Calculated properties

C2 Ga13 [No. 166], (11-20) surface, slab thickness = 7.6 Å
functional: PBE+D3(BJ)
work function: 4.1 eV

As1 Ga1 In1 P1 [No. 8]
functional: DFT-PBEsol
volume: 24 Å³/atom

Rh3 W1 [No. 194], neutral N_i center, (0001) biaxial strain ε = +1%, 24-atom cell, Rh-rich limit
functional: PET-MAD-S 1.6 (machine-learned potential)
defect formation energy: 1.5 eV

H2 Ti1, (101)-oriented film, ca. 8 Å thick, outermost hydrogen exchanged for oxygen
functional: revPBE
remark: doubtful
density of states within about 0.2 eV of the Fermi level: 0.329 states/eV per atom